DFT results

crystal & space group & system & method & remark & result \\
\hline
Ir3Pb & Pm-3m, no. 221 & - & r2SCAN & - & DOS within ~0.2 eV of E_F 1.289 states/eV per atom \\
MnSiSb2 & P3m1, no. 156 & +3% biaxial strain in the (0001) plane, other dimensions held & LDA & - & DOS within ~0.2 eV of E_F 0.573 states/eV per atom; average v_F 3.613 10⁵ m/s; spin polarization near E_F -40.78 %; largest local magnetic moment (spin contribution) 3.293 μB; strain energy per atom 12.92 meV atom⁻¹; direction-averaged in-plane stress σ_ip (positive for tension) 2.515 GPa \\
NiCu & Cmmm, no. 65 & - & PBEsol & doubtful & DOS within ~0.2 eV of E_F 0.870 states/eV per atom \\
CeYAl4 & F-43m, no. 216 & - & rev-vdW-DF2 & doubtful & DOS within ~0.2 eV of E_F 1.249 states/eV per atom \\
NiAs-type titanium arsenide & - & - & rVV10 & - & DOS within ~0.2 eV of E_F 0.860 states/eV per atom; average v_F 2.549 10⁵ m/s \\
RuNi2Cd & Fm-3m & - & PBE & - & DOS within ~0.2 eV of E_F 1.373 states/eV per atom; average v_F 1.735 10⁵ m/s; spin polarization near E_F -56.55 %; largest local magnetic moment (spin contribution) 1.331 μB \\
shandite-type Ni3Tl2S2 & - & - & PBE & - & DOS within ~0.2 eV of E_F 0.757 states/eV per atom \\
Ni2Cu3 & C2/m, no. 12 & +2.4% biaxial strain in the (001) plane, other dimensions held & PBE & doubtful & DOS within ~0.2 eV of E_F 0.796 states/eV per atom; strain energy per atom 13.63 meV atom⁻¹ \\
ScBN2 & C2/m & - & r2SCAN & - & DOS within ~0.2 eV of E_F 0.066 states/eV per atom \\
2H-NbSe2 & P63/mmc & - & GFN1-xTB (tight binding) & - & DOS within ~0.2 eV of E_F 1.512 states/eV per atom \\
beta-zirconium & - & - & PBEsol & - & DOS within ~0.2 eV of E_F 1.677 states/eV per atom; average v_F 4.287 10⁵ m/s; directionally averaged bare plasma frequency 6.637 eV; product of resistivity and electron mean free path, averaged over directions 5.557 10⁻¹⁶ Ω m²; total energy relative to the hexagonal close-packed (A3) phase 65.86 meV atom⁻¹ \\
RuIr & R-3m, no. 166 & - & LAK & - & DOS within ~0.2 eV of E_F 0.917 states/eV per atom; average v_F 6.914 10⁵ m/s \\
VW3MoC4N & Cm & +2.25% uniaxial strain along [100], other dimensions held & SCAN & - & DOS within ~0.2 eV of E_F 0.146 states/eV per atom \\
HfSnSSe3 & - & free-standing 2D crystal, on the lattice of HfTiSSe3 & PBE & - & DOS within ~0.2 eV of E_F 0.179 states/eV per atom \\
NbTeF2 & P4/mmm, no. 123 & +1.2% biaxial strain in the (001) plane & PBEsol & - & DOS within ~0.2 eV of E_F 0.587 states/eV per atom; average v_F 4.521 10⁵ m/s; strain energy per atom 4.186 meV atom⁻¹; direction-averaged in-plane stress σ_ip (positive for tension) 2.690 GPa \\
In2Te3 & - & sheet & PBE & - & DOS within ~0.2 eV of E_F 0.382 states/eV per atom \\